Task: estimate the scalar-relativistic MP2 result for an isolated system of one neutral iron atom and one neutral gallium atom (ΔE = E_pair − ΣE_atom, lowest electronic state identified) (remark: not checked against measurements).
Answer: interaction energy at a separation of 1 Å 92.38 eV, interaction energy at a separation of 1.1 Å 57.94 eV, interaction energy at a separation of 1.2 Å 34.60 eV, interaction energy at a separation of 1.5 Å 8.778 eV, interaction energy at a separation of 1.8 Å 2.144 eV and interaction energy at a separation of 2 Å 0.468 eV

Task: estimate the scalar-relativistic PBE0 result for an isolated system of one neutral scandium atom and one neutral chromium atom (ΔE = E_pair − ΣE_atom, lowest electronic state identified) (remark: not checked against measurements).
Answer: interaction energy at a separation of 1.8 Å 0.581 eV and interaction energy at a separation of 2 Å 0.132 eV

Task: estimate the scalar-relativistic CCSD(T) result for an isolated pair of neutral Y and Zr atoms (lowest electronic state found, relative to the separate atoms) (remark: not checked against measurements).
Answer: interaction energy at a separation of 1.6 Å 14.67 eV, interaction energy at a separation of 1.8 Å 4.632 eV, interaction energy at a separation of 2 Å 0.608 eV, interaction energy at a separation of 2.2 Å -1.028 eV and interaction energy at a separation of 2.4 Å -1.093 eV

Task: estimate the scalar-relativistic PBE0 result for an isolated pair of neutral Br and Kr atoms (lowest electronic state found, relative to the separate atoms) (remark: not checked against measurements).
Answer: interaction energy at a separation of 0.7 Å 636.5 eV, interaction energy at a separation of 0.8 Å 389.5 eV, interaction energy at a separation of 0.9 Å 252.8 eV, interaction energy at a separation of 1 Å 169.6 eV, interaction energy at a separation of 1.1 Å 115.1 eV and interaction energy at a separation of 1.2 Å 78.31 eV

Task: estimate the scalar-relativistic LDA result for an isolated pair of neutral Ca and Lu atoms (lowest electronic state found, relative to the separate atoms) (remark: not checked against measurements).
Answer: interaction energy at a separation of 0.7 Å 583.8 eV, interaction energy at a separation of 0.8 Å 349.5 eV, interaction energy at a separation of 0.9 Å 213.9 eV, interaction energy at a separation of 1 Å 135.2 eV, interaction energy at a separation of 1.1 Å 87.46 eV and interaction energy at a separation of 1.2 Å 57.84 eV

Q: What does scalar-relativistic LDA give for an isolated system of one neutral xenon atom and one neutral cesium atom (ΔE = E_pair − ΣE_atom, lowest electronic state identified) (remark: not checked against measurements)?
A: The interaction energy at a separation of 0.8 Å is 815.6 eV, the interaction energy at a separation of 0.9 Å is 531.6 eV, the interaction energy at a separation of 1 Å is 354.4 eV, the interaction energy at a separation of 1.1 Å is 245.2 eV, the interaction energy at a separation of 1.2 Å is 174.4 eV and the interaction energy at a separation of 1.3 Å is 126.4 eV.

Task: estimate the scalar-relativistic ωB97M-V result for an isolated system of one neutral yttrium atom and one neutral tellurium atom (ΔE = E_pair − ΣE_atom, lowest electronic state identified) (remark: not checked against measurements).
Answer: interaction energy at a separation of 2.4 Å -3.160 eV

Q: What does scalar-relativistic r2SCAN give for an isolated system of one neutral neon atom and one neutral cobalt atom (ΔE = E_pair − ΣE_atom, lowest electronic state identified) (remark: not checked against measurements; r2SCAN's free Co atom has a configuration that isn't the lowest in CCSD(T))?
A: The interaction energy at a separation of 0.7 Å is 173.5 eV, the interaction energy at a separation of 0.8 Å is 108.8 eV, the interaction energy at a separation of 0.9 Å is 68.30 eV, the interaction energy at a separation of 1 Å is 42.28 eV, the interaction energy at a separation of 1.1 Å is 25.97 eV and the interaction energy at a separation of 1.2 Å is 15.94 eV.

Task: estimate the scalar-relativistic ωB97M-V result for an isolated system of one neutral tellurium atom and one neutral mercury atom (ΔE = E_pair − ΣE_atom, lowest electronic state identified) (remark: not checked against measurements).
Answer: interaction energy at a separation of 1.5 Å 39.50 eV, interaction energy at a separation of 1.6 Å 25.59 eV, interaction energy at a separation of 1.8 Å 10.36 eV, interaction energy at a separation of 2 Å 3.731 eV, interaction energy at a separation of 2.2 Å 1.000 eV and interaction energy at a separation of 2.4 Å 0.049 eV

Task: estimate the scalar-relativistic r2SCAN result for an isolated system of one neutral magnesium atom and one neutral yttrium atom (ΔE = E_pair − ΣE_atom, lowest electronic state identified) (remark: not checked against measurements).
Answer: interaction energy at a separation of 0.5 Å 974.0 eV, interaction energy at a separation of 0.6 Å 550.5 eV, interaction energy at a separation of 0.7 Å 326.1 eV, interaction energy at a separation of 0.8 Å 207.2 eV, interaction energy at a separation of 0.9 Å 139.9 eV and interaction energy at a separation of 1 Å 97.74 eV

Task: estimate the scalar-relativistic r2SCAN result for an isolated system of one neutral magnesium atom and one neutral lead atom (ΔE = E_pair − ΣE_atom, lowest electronic state identified) (remark: not checked against measurements; lacks spin-orbit coupling, which matters here).
Answer: interaction energy at a separation of 1 Å 130.0 eV, interaction energy at a separation of 1.1 Å 84.24 eV, interaction energy at a separation of 1.2 Å 55.75 eV, interaction energy at a separation of 1.3 Å 37.57 eV, interaction energy at a separation of 1.4 Å 25.67 eV and interaction energy at a separation of 1.5 Å 17.68 eV

Q: What does scalar-relativistic CCSD(T) give for an isolated system of one neutral zinc atom and one neutral cesium atom (ΔE = E_pair − ΣE_atom, lowest electronic state identified) (remark: not checked against measurements)?
A: The interaction energy at a separation of 1 Å is 180.3 eV, the interaction energy at a separation of 1.1 Å is 116.7 eV, the interaction energy at a separation of 1.2 Å is 77.93 eV, the interaction energy at a separation of 1.3 Å is 53.33 eV, the interaction energy at a separation of 1.4 Å is 37.14 eV and the interaction energy at a separation of 1.5 Å is 26.25 eV.

Task: estimate the scalar-relativistic Hartree-Fock result for an isolated system of one neutral boron atom and one neutral chromium atom (ΔE = E_pair − ΣE_atom, lowest electronic state identified) (remark: not checked against measurements).
Answer: interaction energy at a separation of 1.4 Å 4.904 eV, interaction energy at a separation of 1.5 Å 3.419 eV and interaction energy at a separation of 1.6 Å 2.318 eV

Q: What does scalar-relativistic Hartree-Fock give for an isolated system of one neutral iron atom and one neutral arsenic atom (ΔE = E_pair − ΣE_atom, lowest electronic state identified) (remark: not checked against measurements)?
A: The interaction energy at a separation of 2 Å is 1.669 eV.

Task: estimate the scalar-relativistic ωB97M-V result for an isolated system of one neutral gallium atom and one neutral cadmium atom (ΔE = E_pair − ΣE_atom, lowest electronic state identified) (remark: not checked against measurements).
Answer: interaction energy at a separation of 1.3 Å 44.10 eV, interaction energy at a separation of 1.4 Å 28.89 eV, interaction energy at a separation of 1.5 Å 18.99 eV, interaction energy at a separation of 1.6 Å 12.57 eV, interaction energy at a separation of 1.8 Å 5.505 eV and interaction energy at a separation of 2 Å 2.306 eV

Q: What does scalar-relativistic ωB97M-V give for an isolated pair of neutral Cu and Ta atoms (lowest electronic state found, relative to the separate atoms) (remark: not checked against measurements)?
A: The interaction energy at a separation of 0.35 Å is 7516.8 eV, the interaction energy at a separation of 0.4 Å is 5054.5 eV, the interaction energy at a separation of 0.45 Å is 3521.8 eV, the interaction energy at a separation of 0.5 Å is 2522.2 eV, the interaction energy at a separation of 0.6 Å is 1348.6 eV and the interaction energy at a separation of 0.7 Å is 729.3 eV.